DFT results

LuBiO₄ (space group I4₁/amd); DFT-HSE06; crystal density 8.235 g/cc; average nearest-neighbor distance 2.025 Å; lattice parameter a 7.218 Å; unit cell dimension c 6.934 Å; average distance from the Bi site to its 4 nearest neighbors 1.977 Å
MgTi₃Ru₄ (space group R3̄m); SevenNet-0 (machine-learned potential); B_0 172 GPa
La₂BiTe (space group Cmme), +1.5% biaxial strain in the (001) plane, other dimensions held; optB88-vdW; density of electronic states g(E) within roughly 0.4 eV on either side of the Fermi level 0.603 states/eV per atom
CdSe (cadmium selenide) (space group R3̄m); LAK; directional harmonic mean hole mass ⟨1/m_h*⟩⁻¹ 0.659 m0 [lab value: CdSe (P63mc): hole mass 0.6 m_e (density-of-states)]
Cu2CdGeSe4 (space group C2); DFT-PBEsol; total energy with respect to the I4̄2m-ordered phase 11.67 meV atom⁻¹
CoNiAg (space group P3m1); EAM (force field); G_Hill 42.82 GPa; aggregate Young's modulus Y (VRH) 116.2 GPa; c11 205.2 GPa; c12 104.5 GPa; c13 92.68 GPa; c33 228.2 GPa
Cd2LaNi (space group Cmcm), +1.5% uniaxial strain along [010]; DFT-r2SCAN; atomic volume 21.8 Å3/atom
ordered Cs₀.₂₅K₀.₂₅Na₀.₅ZnP (space group I4mm); DFT-PBEsol; formation energy per atom -0.38 eV/atom